Computed values

Q: What does LDA give for cubic K2SnTaO6 in Fm-3m, No. 225?
A: The density of states within about 0.2 eV of the Fermi level is 0.489 states/eV per atom.

Q: What does LDA give for LaCu2Zn2 in I4/mmm (+3% biaxial strain in the (110) plane, other dimensions held)?
A: The density of states within about 0.2 eV of the Fermi level is 0.681 states/eV per atom.

Q: What does SOGGA give for orthorhombic SnSi3C2Ge2 in Pmm2, No. 25?
A: The density of states within about 0.2 eV of the Fermi level is 0.286 states/eV per atom.

Task: estimate the HSE result for rhombohedral Cu3Pt in R-3m, No. 166 (lattice parameters set to Cu3Ni values).
Answer: density of states within about 0.2 eV of the Fermi level 0.285 states/eV per atom and mean Fermi velocity 9.814 10⁵ m/s

Task: estimate the SG4 result for PtAu2Zn3 in P4/mmm.
Answer: density of states within about 0.2 eV of the Fermi level 0.289 states/eV per atom

Task: estimate the r²SCAN result for WAlO4 in Cmmm.
Answer: density of states within about 0.2 eV of the Fermi level 0.159 states/eV per atom

Task: estimate the LDA result for orthorhombic Ti3Al5 in Pmm2, No. 25.
Answer: density of states within about 0.2 eV of the Fermi level 0.886 states/eV per atom

Q: What does HSEsol give for tetragonal V3Te2 in I4/mmm, No. 139?
A: The density of states within about 0.2 eV of the Fermi level is 0.616 states/eV per atom.

Q: What does HSE12s give for monoclinic Mo3Cu in P2/m, No. 10?
A: The density of states within about 0.2 eV of the Fermi level is 0.540 states/eV per atom and the mean Fermi velocity is 4.882 10⁵ m/s.

Task: estimate the GGA-PBEsol result for tetragonal Mo2Co2PtNi in P4/mmm, No. 123.
Answer: density of states within about 0.2 eV of the Fermi level 0.950 states/eV per atom

Task: estimate the r2SCAN-L result for tetragonal Co2ZrGe2 in I4/mmm, No. 139 (-1.6% biaxial strain parallel to (110)).
Answer: density of states within about 0.2 eV of the Fermi level 0.631 states/eV per atom

Task: estimate the HSE result for monoclinic ZrVC in P2_1/m, No. 11.
Answer: density of states within about 0.2 eV of the Fermi level 0.481 states/eV per atom

Q: What does vdW-DF3-opt1 give for hexagonal MgScRu in P-62m, No. 189 (remark: doubtful)?
A: The density of states within about 0.2 eV of the Fermi level is 0.522 states/eV per atom.

Q: What does HSE give for Nb5Ag in P4/mmm?
A: The density of states within about 0.2 eV of the Fermi level is 0.750 states/eV per atom.

Task: estimate the r2SCAN+D3(BJ)+SOC result for orthorhombic HfNb2Mo3 in Cmmm, No. 65 (lattice parameters set to TaNb2Mo3 values).
Answer: density of states within about 0.2 eV of the Fermi level 0.823 states/eV per atom

Task: estimate the WC result for V4NbB4 in I4/m (on the lattice of V4NbC4).
Answer: density of states within about 0.2 eV of the Fermi level 0.482 states/eV per atom